Calculations on SSeTeZn3 [P3m1, No. 156] ((0001)-plane biaxial strain: +0.75%) with GLLB-SC yield a mh* (harmonic average over directions) of 0.263 mₑ.
With DFT-PBE, we obtain for LaYO3 [P3m1] (+1.5% uniaxial strain along [0001], other dimensions held) (remark: doubtful) a mh* (harmonic average over directions) of 1.188 mₑ.
With TPSS, we obtain for GaMgO4Sc [R3m, No. 160] (under uniaxial strain of +3% in the [0001] direction) (remark: doubtful) a mh* (harmonic average over directions) of 2.529 mₑ.
Calculations on Ge3N8Si3 [R-3m, No. 166] ((0001)-plane biaxial strain: +1.5%) with RPBE yield a mh* (harmonic average over directions) of 0.834 mₑ.
Calculations on AlInN2 [Pmn2_1, No. 31] ((001)-plane biaxial strain: +1.5%) with DFT-PBE yield a mh* (harmonic average over directions) of 0.411 mₑ, a ΔE vs. the undeformed cell of 5.660 meV per atom and an average in-plane normal stress (+ tensile, − compressive) of 4.638 GPa.
Calculations on a 2D sheet of Mo2S3Se with GFN1-xTB (tight binding) yield a mh* (harmonic average over directions) of 1.311 mₑ.
With PBEsol+D3(BJ), we obtain for GaS [P6_3mc, No. 186] a mh* (harmonic average over directions) of 0.373 mₑ.
With DFT (LDA), we obtain for cubic BaCl2 (under uniaxial strain of -0.75% in the [001] direction) a mh* (harmonic average over directions) of 1.032 mₑ, a ΔE vs. the undeformed cell of 0.271 meV per atom and a uniaxial normal stress (compression negative) of -0.349 GPa.
Calculations on LiCuS [P63/mmc] (+1% biaxial strain in the (0001) plane) with DFT-PBEsol yield a mh* (harmonic average over directions) of 0.257 mₑ.
As measured, MgSiO3 (bridgmanite, Pnma) has a shear modulus of 184.2 GPa. As measured, MgSiO3 (phase not stated) has a Young's modulus of 90 GPa (ceramic). With DFT-PBEsol, we obtain for MgSiO3 [R3c] a mh* (harmonic average over directions) of 1.789 mₑ, a G_VRH of 147.8 GPa, an isotropic Young's modulus in the Voigt–Reuss–Hill (VRH) scheme of 365.4 GPa, a C11 of 471.1 GPa and a C12 of 157.1 GPa.
Calculations on Ge3Se3SnTe [Pm, No. 6] with GLLB-SC yield a mh* (harmonic average over directions) of 0.408 mₑ.
With DFT-PBEsol, we obtain for CeO4Sn [C2/c, No. 15] a mh* (harmonic average over directions) of 1.999 mₑ.